An In atom (in C4H10InO3; bonded to O and C, and to 2 O of the surface) of the adsorbed product of the step O-InEt2* + O3 → O-InEt(OOOEt)* (earlier: InEt3 binds at O-H and loses Et as C2H6) on α-cristobalite SiO2(101) with 4.9 Q³ silanols/nm² (coverage 0.61 per nm²) was studied in HSE06 ΔSCF on r2SCAN+rVV10 geometries (remark: its lab check passed, but had no case like this; its calibration, in a metal, may not carry over; the product may have lower forms), where its binding energy Eb of the indium 3d5/2 level with respect to the vacuum level of the surface without adsorbates (calibrated to one measured line) equals 450.99 eV.